HSE06 ΔSCF on r²SCAN+rVV10 geometries run on clean In0.5Ga0.5As(110), O atom (bonded to As and 2 Ga of the surface) of reacted O3 (split into O2 (on As and Ga) and O (on As and Ga)), 0.69 nm⁻² coverage (remark: its lab check passed, but had no case like this; the alloy is an ordered stand-in; other products may be lower) finished: EB(O 1s) (adsorbate-free surface E_vac = 0, calibrated to one experimental line) = 535.49 eV
spin-polarized r²SCAN+rVV10 on geometries relaxed without spin run on short-circuited TiN(111)/Hf0.5Zr0.5O2(001)/TiN(111) capacitor with a polar Pca2_1 film and Ti-terminated electrodes, abrupt-interface monodomain model, ordered alloy 8 cation planes thick, TiN (rock salt) epitaxially strained to the film, P vs. cubic fluorite, added F coverage of 1/2 per outermost cation at the upper interface, P toward the lower interface (remark: the same calculation in HSE06 missed its lab check) finished: electron barrier height for polarization directed away from the interface = 0.66 eV, conduction-band offset from the electrode Fermi level (P toward the interface) = 0.38 eV